Task: estimate the PBEsol result for Cr3Au5 (space group Cmmm) (at 4 GPa) (remark: not the ground state).
Answer: density of states within about 0.2 eV of the Fermi level 0.847 states/eV per atom, spin polarisation near the Fermi level 41.60 % and largest spin moment on one atom 3.613 μB

Task: estimate the r2SCAN+D3(BJ) result for Hf3Te2 (space group I4/mmm, No. 139) (+0.75% uniaxial strain along [100]).
Answer: density of states within about 0.2 eV of the Fermi level 0.398 states/eV per atom, energy relative to the unstrained cell 0.368 meV/atom and uniaxial stress, positive in tension 0.700 GPa

Task: estimate the AM05 result for SrPd2Si2 (space group P4/nmm, No. 129) (+3.38% shear strain between [001] and [110]).
Answer: density of states within about 0.2 eV of the Fermi level 0.455 states/eV per atom

Task: estimate the r2SCAN result for Ni2AgCu5 (space group Pmm2, No. 25) (-3% uniaxial strain along [100]).
Answer: density of states within about 0.2 eV of the Fermi level 0.483 states/eV per atom, energy relative to the unstrained cell 5.728 meV/atom and uniaxial stress, positive in tension -5.468 GPa

Q: What does PBEsol+SOC give for TiFe2In (space group P4/mmm, No. 123)?
A: The density of states within about 0.2 eV of the Fermi level is 0.927 states/eV per atom, the largest spin moment on one atom is 0.779 μB and the largest orbital moment on one atom, in size is 0.027 μB.

Task: estimate the HSE06 result for yuanjiangite (AuSn) (+2% biaxial strain in the (0001) plane, other dimensions held).
Answer: density of states within about 0.2 eV of the Fermi level 0.298 states/eV per atom, mean Fermi velocity 13.05 10⁵ m/s, energy relative to the unstrained cell 10.21 meV/atom and mean in-plane stress, positive in tension 3.423 GPa

Q: What does r2SCAN give for SnAu2SbBi2 (space group Cm) (at 3 GPa) (remark: doubtful: the k-mesh, or the interpolation on it, may be too coarse)?
A: The density of states within about 0.2 eV of the Fermi level is 0.333 states/eV per atom.

Q: What does MS-PBEl give for LaPt4CuGa2 (space group C2/m) (+1.5% biaxial strain in the (001) plane)?
A: The density of states within about 0.2 eV of the Fermi level is 0.440 states/eV per atom.

Task: estimate the r2SCAN result for Mn3Pt2Pd5 (space group P4/mmm, No. 123).
Answer: density of states within about 0.2 eV of the Fermi level 0.490 states/eV per atom, spin polarisation near the Fermi level -8.14 % and largest spin moment on one atom 4.138 μB

Task: estimate the PBEsol result for Ir4NiCu (space group P3m1, No. 156).
Answer: density of states within about 0.2 eV of the Fermi level 1.345 states/eV per atom

Q: What does r2SCAN give for SrVFeP2 (space group I-4m2, No. 119) (remark: doubtful)?
A: The density of states within about 0.2 eV of the Fermi level is 0.398 states/eV per atom, the spin polarisation near the Fermi level is -77.88 %, the shear modulus (Hill average) is 34.71 GPa, the Young's modulus (Hill average) is 89.71 GPa, the elastic constant C11 is 131.2 GPa and the elastic constant C12 is 44.76 GPa.

Task: estimate the LAK result for BaAu5 (space group P6/mmm, No. 191).
Answer: density of states within about 0.2 eV of the Fermi level 0.463 states/eV per atom

Task: estimate the PBEsol result for ZrS (space group P4/nmm) (-3% biaxial strain in the (110) plane).
Answer: density of states within about 0.2 eV of the Fermi level 0.606 states/eV per atom, mean Fermi velocity 5.431 10⁵ m/s, energy relative to the unstrained cell 38.11 meV/atom and mean in-plane stress, positive in tension -12.74 GPa

Q: What does rev-vdW-DF2 give for PtPdGe2 (space group Pmn21) (+1.5% biaxial strain in the (001) plane, other dimensions held)?
A: The density of states within about 0.2 eV of the Fermi level is 0.279 states/eV per atom.

Task: estimate the MGGAC result for Cr3Re4 (space group I4/mmm, No. 139) (+2.25% shear strain between [100] and [001]).
Answer: density of states within about 0.2 eV of the Fermi level 0.911 states/eV per atom

Task: estimate the TASK result for Ba2PtCuSb2 (space group P-6m2, No. 187) (+3% biaxial strain in the (0001) plane, other dimensions held).
Answer: density of states within about 0.2 eV of the Fermi level 0.438 states/eV per atom